F-43m BP(110) on F-43m GaAs(110)
functional: r2SCAN+rVV10
work of separation: 1.55 J m-2
shortest interatomic distance across the interface: 2.06 angstrom
interfacial dipole: 0.925 eV